With SevenNet-l3i5 (machine-learned potential), we obtain for Mg4Cu3Ga [P4/mmm] an elastic modulus C44 of 27.88 GPa, a Voigt-Reuss-Hill Poisson ratio ν_VRH of 0.379, an isotropic aggregate VP of 4.377 km/s, a polycrystalline transverse sound velocity of 1.934 km/s and an elastic Debye temperature θD of 255.4 K.